According to PBE+D3(BJ), ordered Hf₀.₂Ti₀.₈Se₂ (P3̄m1) (+1.6% biaxial strain in the (0001) plane, other dimensions held) (remark: doubtful: the average over energy may be far from the value at the Fermi level itself, and can even change the other way) has an electronic density of states near the Fermi level (within about 0.4 eV) of 0.292 states/eV per atom.
At the vdW-DF2 level, Pb3SnNb2O9 (P4/mmm) shows an electronic density of states near the Fermi level (within about 0.4 eV) of 0.291 states/eV per atom.
According to r²SCAN+rVV10, NbW₂TiS₈ (P3m1) (+2% biaxial strain in the (0001) plane) has an electronic density of states near the Fermi level (within about 0.4 eV) of 0.285 states/eV per atom.
At the DFT (PBEsol) level, MnCoLi₆N₄ (I222) (-0.75% biaxial strain in the (001) plane) (remark: doubtful) shows an electronic density of states near the Fermi level (within about 0.4 eV) of 0.394 states/eV per atom, an E(ε) − E(0) of 1.216 meV atom⁻¹ and a mean in-plane stress (negative in compression) of -2.587 GPa.
At the rev-vdW-DF2 level, Ta4NbCr3C4 (Pm) shows an electronic density of states near the Fermi level (within about 0.4 eV) of 0.568 states/eV per atom.
According to PBE+D3(BJ), vanadium(IV) selenide (VSe₂) (P3̄m1) (+6.75% shear strain between [11-20] and [1-100]) has an electronic density of states near the Fermi level (within about 0.4 eV) of 0.645 states/eV per atom, a largest local spin magnetic moment μ_spin of 0.519 μ_B and a τ_shear of 3.783 GPa.
According to DFT-LDA, TiV₂HfSi₈ (Cm) (-0.5% biaxial strain in the (001) plane) has an electronic density of states near the Fermi level (within about 0.4 eV) of 0.464 states/eV per atom.
At the DFT (PBE) level, VMo₂WSe₈ (P6̄m2) (+1.5% biaxial strain in the (0001) plane, other dimensions held) shows an electronic density of states near the Fermi level (within about 0.4 eV) of 0.147 states/eV per atom, a spin polarisation of the electronic states near the Fermi level of -27.77 % and a largest local spin magnetic moment μ_spin of 1.173 μ_B.